Computed values

Task: estimate the hybrid DFT (HSE06) result for TaWMo4CuIr (Pmm2) (+3% biaxial strain in the (010) plane, other dimensions held) (remark: doubtful: the average over energy may be far from the value at the Fermi level itself, and can even change the other way).
Answer: density of states within about 0.2 eV of the Fermi level 0.635 states/eV per atom

Task: estimate the DFT (LDA) result for CSiTi<sub>2</sub> (P6<sub>3</sub>/mmc) (remark: doubtful).
Answer: density of states within about 0.2 eV of the Fermi level 0.378 states/eV per atom

Q: What does TM give for Sr<sub>2</sub>BiI (strontium bismuth iodide) (P4/mmm) (on the lattice of Ca2BiI)?
A: The density of states within about 0.2 eV of the Fermi level is 0.159 states/eV per atom and the mean Fermi velocity is 3.858 10⁵ m/s.

Q: What does MS-B86bl give for WTlF6 (R-3)?
A: The density of states within about 0.2 eV of the Fermi level is 2.024 states/eV per atom.

Q: What does BEEF-vdW give for CNb<sub>2</sub>S<sub>2</sub> (R-3m)?
A: The density of states within about 0.2 eV of the Fermi level is 0.328 states/eV per atom.

Task: estimate the DFT (r2SCAN) result for AlBiS (aluminum bismuth sulfide) (Cmc2<sub>1</sub>).
Answer: density of states within about 0.2 eV of the Fermi level 0.126 states/eV per atom

Task: estimate the vdW-DF-cx result for NiO (nickel oxide) (R3m).
Answer: density of states within about 0.2 eV of the Fermi level 1.006 states/eV per atom, spin polarisation near the Fermi level -33.86 % and largest spin moment on one atom 1.403 μB
When NiO (phase not stated) is measured, the ordered moment is 1.9 μB (for Ni, antiferromagnetic ordered phase).

Q: What does DFT (LDA) give for AgCdFSe (P4/nmm) (on the lattice of AgPbSeF)?
A: The density of states within about 0.2 eV of the Fermi level is 0.174 states/eV per atom.

Q: What does vdW-DF-cx give for HgAg<sub>4</sub>As<sub>2</sub> (mercury silver arsenide) (R-3m)?
A: The density of states within about 0.2 eV of the Fermi level is 0.325 states/eV per atom.

Task: estimate the DFT (r2SCAN) result for C<sub>2</sub>SiSnTi<sub>4</sub> (P-6m2) (-1% uniaxial strain along [11-20]).
Answer: density of states within about 0.2 eV of the Fermi level 0.395 states/eV per atom, energy relative to the unstrained cell 1.134 meV/atom and uniaxial stress, positive in tension -2.612 GPa

Task: estimate the DFT (r2SCAN) result for AlIn<sub>4</sub>NSb<sub>4</sub> (R3m).
Answer: density of states within about 0.2 eV of the Fermi level 0.140 states/eV per atom

Q: What does rMS-RPBEl give for In<sub>2</sub>Pb<sub>5</sub> intermetallic (R-3m)?
A: The density of states within about 0.2 eV of the Fermi level is 0.518 states/eV per atom.

Q: What does r2SCAN+SOC give for Au<sub>3</sub>Ni<sub>4</sub>In<sub>2</sub> intermetallic (C2/m) (-2% biaxial strain in the (001) plane)?
A: The density of states within about 0.2 eV of the Fermi level is 0.432 states/eV per atom.

Task: estimate the hybrid DFT (HSE06) result for TaGe (tantalum germanide) (P2<sub>1</sub>3).
Answer: density of states within about 0.2 eV of the Fermi level 0.250 states/eV per atom

Task: estimate the r2SCAN-L result for TiNb<sub>2</sub>Mo intermetallic (Immm).
Answer: density of states within about 0.2 eV of the Fermi level 1.231 states/eV per atom and mean Fermi velocity 3.678 10⁵ m/s

Task: estimate the MS-PBEl result for Ni<sub>4</sub>RhAl<sub>5</sub> intermetallic (P4/mmm).
Answer: density of states within about 0.2 eV of the Fermi level 0.381 states/eV per atom

Q: What does SCAN give for CSi<sub>2</sub>Sn (Pmm2) (at 4.5 GPa) (remark: doubtful: the average over energy may be far from the value at the Fermi level itself, and can even change the other way)?
A: The density of states within about 0.2 eV of the Fermi level is 0.383 states/eV per atom.

Task: estimate the DFT-PBEsol result for V<sub>2</sub>P (vanadium phosphide) (I4/mcm).
Answer: density of states within about 0.2 eV of the Fermi level 0.984 states/eV per atom

Q: What does rSCAN give for V3NbAl2N2 (P3m1)?
A: The density of states within about 0.2 eV of the Fermi level is 0.547 states/eV per atom.

Q: What does hybrid DFT (HSE06) give for CaAg<sub>2</sub>Ge<sub>2</sub> (calcium silver germanide) (I4/mmm)?
A: The density of states within about 0.2 eV of the Fermi level is 0.245 states/eV per atom.

Task: estimate the HISS result for Mn<sub>2</sub>Au<sub>4</sub>Pd<sub>3</sub> intermetallic (C2/m) (remark: not the ground state).
Answer: density of states within about 0.2 eV of the Fermi level 0.263 states/eV per atom, spin polarisation near the Fermi level -6.48 % and largest spin moment on one atom 4.601 μB

Q: What does DFT-PBEsol give for K<sub>2</sub>BaIrO<sub>5</sub> (potassium barium iridium oxide) (Immm) (+1% biaxial strain in the (001) plane)?
A: The density of states within about 0.2 eV of the Fermi level is 0.748 states/eV per atom, the energy relative to the unstrained cell is 1.937 meV/atom and the mean in-plane stress, positive in tension is 2.174 GPa.

Task: estimate the DFT (LDA) result for MnPd2Sn (Fm-3m).
Answer: density of states within about 0.2 eV of the Fermi level 0.511 states/eV per atom, mean Fermi velocity 5.702 10⁵ m/s, spin polarisation near the Fermi level -25.84 % and largest spin moment on one atom 3.569 μB
In experiments on it, the ordered moment is 4.2 μB (for Mn).

Q: What does mBEEF give for Cl<sub>5</sub>Hf<sub>2</sub>O (I4/mmm) (+2% biaxial strain in the (001) plane, other dimensions held)?
A: The density of states within about 0.2 eV of the Fermi level is 0.360 states/eV per atom.

Q: What does optB88-vdW give for TiNbBi intermetallic (P4/nmm)?
A: The density of states within about 0.2 eV of the Fermi level is 0.584 states/eV per atom.

Q: What does WC give for Au2CuAs (P4/mmm)?
A: The density of states within about 0.2 eV of the Fermi level is 0.298 states/eV per atom.

Q: What does AM05 give for MAX-phase AlNTi<sub>2</sub>?
A: The density of states within about 0.2 eV of the Fermi level is 0.463 states/eV per atom.

Task: estimate the PBEsol+SOC result for Sr<sub>2</sub>Pt<sub>3</sub>Sb<sub>4</sub> (strontium platinum antimonide) (P-4m2).
Answer: density of states within about 0.2 eV of the Fermi level 0.446 states/eV per atom

Q: What does MGGAC give for Ni<sub>2</sub>CuIn<sub>2</sub> intermetallic (P-3m1) (+3% biaxial strain in the (0001) plane, other dimensions held)?
A: The density of states within about 0.2 eV of the Fermi level is 0.569 states/eV per atom.

Task: estimate the DFT (r2SCAN) result for Ni<sub>7</sub>AlGe<sub>2</sub> (nickel aluminum germanide) (I4/mmm) (+0.75% biaxial strain in the (001) plane).
Answer: density of states within about 0.2 eV of the Fermi level 0.410 states/eV per atom, energy relative to the unstrained cell 0.653 meV/atom and mean in-plane stress, positive in tension 1.188 GPa

Task: estimate the DFT-PBEsol result for Ni<sub>3</sub>PtCu<sub>3</sub> intermetallic (R3m).
Answer: density of states within about 0.2 eV of the Fermi level 1.072 states/eV per atom, spin polarisation near the Fermi level -43.82 % and largest spin moment on one atom 0.462 μB

Task: estimate the DFT (LDA) result for Mg4Sn3 (Immm) (at 1.5 GPa).
Answer: density of states within about 0.2 eV of the Fermi level 0.367 states/eV per atom